At the DFT (PBEsol) level, YIn2ScO6 (No. 1) shows a density of 5.793 g/cm³, a mean distance to the nearest neighbour of 2.113 Å, a lattice constant a of 6.397 Å, a lattice constant b of 6.409 Å, a lattice constant c of 6.434 Å and a mean distance from the In site to its 6 nearest neighbours of 2.211 Å.
According to r2SCAN meta-GGA, Ru2Ge (P-62m) has a density of 10.67 g/cm³, a mean distance to the nearest neighbour of 2.423 Å, a lattice constant a of 6.197 Å, a lattice constant c of 3.858 Å and a mean distance from the Ru site to its first shell of neighbours of 2.694 Å.
At the HSE06 hybrid DFT level, Al3GaP2Sb2 (No. 5) shows a density of 3.876 g/cm³, a mean distance to the nearest neighbour of 2.453 Å, a lattice constant a of 12.92 Å, a lattice constant b of 5.818 Å, a lattice constant c of 5.819 Å and a β of the conventional cell of 116.7 °.
At the r2SCAN meta-GGA level, Al3BP3Sb (No. 156) shows a density of 3.142 g/cm³, a mean distance to the nearest neighbour of 2.324 Å, a lattice constant a of 3.812 Å, a lattice constant c of 12.87 Å and a mean distance from the Al site to its 4 nearest neighbours of 2.401 Å.
According to r2SCAN+D3(BJ), aluminum monotelluride (AlTe) (No. 194) has a density of 5.206 g/cm³, a mean distance to the nearest neighbour of 2.915 Å, a lattice constant a of 4.008 Å, a lattice constant c of 7.090 Å and a shortest distance from Al to another atom of 2.915 Å.
According to r2SCAN meta-GGA, Ga4NSb3 (No. 25) has a density of 5.807 g/cm³, a mean distance to the nearest neighbour of 2.307 Å, a lattice constant a of 4.066 Å, a lattice constant b of 8.249 Å, a lattice constant c of 5.611 Å and a mean distance from the Sb site to its 4 nearest neighbours of 2.638 Å.
According to r2SCAN meta-GGA, LuInSb2O8 (Cm) has a density of 6.322 g/cm³, a mean distance to the nearest neighbour of 1.963 Å, a lattice constant a of 13.26 Å, a lattice constant b of 3.956 Å, a lattice constant c of 6.918 Å and a β of the conventional cell of 106.9 °.
At the r2SCAN meta-GGA level, CaAu2Sn2 (No. 11) shows a density of 9.087 g/cm³, a mean distance to the nearest neighbour of 2.815 Å, a lattice constant a of 4.994 Å, a lattice constant b of 4.575 Å, a lattice constant c of 10.83 Å and a β of the conventional cell of 97.48 °.